Computed values

C8H14CuN4O6 (P21); r2SCAN+rVV10; N–H nearest-neighbor distance 1.01 Å; C–H nearest-neighbor distance 1.09 Å; C–O nearest-neighbor distance 1.23 Å; Cu–O nearest-neighbor distance 1.94 Å
Ti<sub>3</sub>Cu<sub>5</sub> (#69); DFT-r2SCAN; minimum Cu–Cu interatomic distance 2.57 Å; Ti–Cu nearest-neighbor distance 2.57 Å
La<sub>2</sub>Al<sub>3</sub>Sn (#25); DFT-r2SCAN; minimum Al–Al interatomic distance 2.54 Å; Al–Sn nearest-neighbor distance 2.66 Å; La–Al nearest-neighbor distance 3.36 Å
YPd<sub>2</sub>Au<sub>4</sub> (#139); DFT-r2SCAN; minimum Pd–Pd interatomic distance 2.68 Å; minimum Au–Au interatomic distance 2.77 Å; Y–Au nearest-neighbor distance 2.95 Å
Y<sub>5</sub>Co<sub>5</sub>Ga (#63); DFT-r2SCAN; minimum Co–Co interatomic distance 2.23 Å; Co–Ga nearest-neighbor distance 2.47 Å; Y–Co nearest-neighbor distance 2.90 Å
BaCu<sub>5</sub>Au<sub>7</sub> (#44); DFT-r2SCAN; minimum Cu–Cu interatomic distance 2.60 Å; Cu–Au nearest-neighbor distance 2.62 Å; Ba–Au nearest-neighbor distance 3.11 Å
PbCdMnF<sub>6</sub> (#163); r2SCAN+U; Mn–F nearest-neighbor distance 2.12 Å; Cd–F nearest-neighbor distance 2.23 Å; Pb–F nearest-neighbor distance 2.47 Å
Sc<sub>2</sub>RuAl<sub>3</sub> (#166); DFT-r2SCAN; Ru–Al nearest-neighbor distance 2.62 Å; Sc–Al nearest-neighbor distance 3.04 Å
C<sub>10</sub>H<sub>6</sub>F<sub>4</sub>I<sub>2</sub>N<sub>2</sub>S (#2); r2SCAN+rVV10; H–N nearest-neighbor distance 1.03 Å; C–H nearest-neighbor distance 1.08 Å; C–F nearest-neighbor distance 1.33 Å; minimum C–C interatomic distance 1.35 Å; C–N nearest-neighbor distance 1.35 Å; C–S nearest-neighbor distance 1.70 Å
Gd<sub>2</sub>Nb<sub>3</sub>Ge<sub>4</sub> (#62); DFT-r2SCAN; minimum Ge–Ge interatomic distance 2.62 Å; Nb–Ge nearest-neighbor distance 2.63 Å; Gd–Ge nearest-neighbor distance 2.87 Å
Mn<sub>2</sub>OF<sub>2</sub> (#15); r2SCAN+U; Mn–O nearest-neighbor distance 2.00 Å; Mn–F nearest-neighbor distance 2.12 Å
NbNi<sub>2</sub>Ir (#123); DFT-r2SCAN; Nb–Ir nearest-neighbor distance 2.63 Å; minimum Ni–Ni interatomic distance 2.63 Å
UCuPN (P4/nmm); DFT-r2SCAN; U–N nearest-neighbor distance 2.24 Å; Cu–P nearest-neighbor distance 2.36 Å
Ba<sub>2</sub>CaPt<sub>2</sub> (#127); DFT-r2SCAN; Ca–Pt nearest-neighbor distance 3.15 Å; Ba–Pt nearest-neighbor distance 3.16 Å
C<sub>26</sub>H<sub>24</sub>Cl<sub>2</sub>CoN<sub>4</sub>O<sub>8</sub> (#2); r2SCAN+rVV10; C–Cl nearest-neighbor distance 1.74 Å; Co–O nearest-neighbor distance 2.07 Å
Li2PbIrO6 (R3); DFT-r2SCAN; Ir–O nearest-neighbor distance 1.90 Å; Li–O nearest-neighbor distance 1.92 Å; Pb–O nearest-neighbor distance 2.13 Å